Calculated properties

Formula & Symmetry & Case & Theory & Remark & Result \\
\hline
Ti6Ge2Ta & P-62m & - & PET-MAD-S 1.6 (machine-learned potential) & without LO-TO splitting & top optical phonon 289 cm⁻¹ \\
Pd2ZrAg & P63/mmc & - & PET-OMAD-S (machine-learned potential) & - & shear modulus (Hill average) 32.20 GPa; Young's modulus (Hill average) 90.22 GPa; elastic constant C11 208.3 GPa; elastic constant C12 140.0 GPa; elastic constant C13 109.0 GPa; elastic constant C33 236.1 GPa \\
AlYCl6 & C2 & -1% biaxial strain in the (001) plane & HSE06+D3 & - & computed smallest direct gap 6.064 eV; hole mass (harmonic mean over directions) 1.830 m_e; energy relative to the unstrained cell 1.312 meV/atom; mean in-plane stress, positive in tension -0.647 GPa \\
NiAl2Mn2Co3 & P-4m2 & - & r²SCAN & doubtful: it includes the strain energy of another functional's geometry & energy of formation -0.45 eV per atom \\
PtPd2Yb & P4/mmm & +1.6% biaxial strain in the (001) plane, other dimensions held & SCAN+rVV10 & - & density of states within about 0.2 eV of the Fermi level 0.875 states/eV per atom; mean Fermi velocity 3.678 10⁵ m/s; energy relative to the unstrained cell 8.825 meV/atom; mean in-plane stress, positive in tension 4.846 GPa \\
Nb6GeSb & Pm-3 & - & r²SCAN & doubtful: the average over energy may be far from the value at the Fermi level itself, and can even change the other way & density of states within about 0.2 eV of the Fermi level 1.099 states/eV per atom \\
CdLa3O & Pm-3m & - & r²SCAN & - & volume 26.2 Å³ per atom \\
monoclinic NbYO4 & - & -1.5% biaxial strain in the (010) plane & r²SCAN & - & energy relative to the unstrained cell 6.638 meV/atom; mean in-plane stress, positive in tension -5.533 GPa \\
AlRu4Hf3 & R-3m & - & PBEsol & - & lowest optical phonon at the zone centre (negative if imaginary) 108.5 cm⁻¹ \\
VZnInF6 & P312 & spins alternating (10-10) planes & HSE06 & - & largest spin moment on one atom 1.875 μB \\
Al4Co3Rh & P4/mmm & +0.75% uniaxial strain along [001] & r²SCAN & - & volume 11.8 Å³ per atom \\
C10H6Br2CuI4N2 & P-1 & - & r²SCAN & doubtful: it includes the strain energy of another functional's geometry & energy of formation -0.04 eV per atom \\
Ga3Np & P4/mmm & - & PBEsol+SOC & not the ground state & net moment 0.00 μB per atom \\
Pd11Mn & Immm & -0.8% biaxial strain in the (001) plane & PBEsol & not the ground state & volume 14.4 Å³ per atom \\
Mn5VTa4 & P4/mmm & +1% biaxial strain in the (001) plane & LDA & - & computed band gap 0.00 eV \\
Ir6VSc & P4/mmm & +0.75% shear strain between [100] and [001] & LDA & - & density of states within about 0.2 eV of the Fermi level 0.782 states/eV per atom \\
Al2Cu & I4/mmm & - & PET-OMat-S (machine-learned potential) & - & elastic constant C11 143.1 GPa; elastic constant C12 97.69 GPa; elastic constant C13 60.56 GPa; elastic constant C33 171.4 GPa; elastic constant C44 -5.98 GPa \\
C12H20CoN2O12 & C2/m & at 1 GPa & r2SCAN+rVV10 & without LO-TO splitting & top optical phonon 3517 cm⁻¹ \\
CdSrRb2Sb2 & P-4m2 & - & r²SCAN & doubtful & hole mass (harmonic mean over directions) 0.785 m_e \\
Ni2Fe3 & R-3m & - & MACE-MPA-0 (machine-learned potential) & - & energy of formation 0.04 eV per atom \\
Fe2LaGe & P63/mmc & - & optPBE-vdW & - & net moment 0.64 μB per atom \\
MoSn2Se2Te4 & P3m1 & - & PET-OMat-S (machine-learned potential) & doubtful: it includes the strain energy of another functional's geometry & energy of formation -0.15 eV per atom \\
Al2In4N3As3 & P3m1 & - & PBEsol & - & volume 19.5 Å³ per atom \\
Sc2SSe2 & I41md & at 2 GPa & HSE06 & - & onset of strong absorption (10 per μm) 3.559 eV; reflectance at 589 nm 15.39 %; refractive index at 589 nm 2.291; extinction coefficient at 589 nm 0.000; refractive index at 193 nm 1.814; extinction coefficient at 193 nm 1.480 \\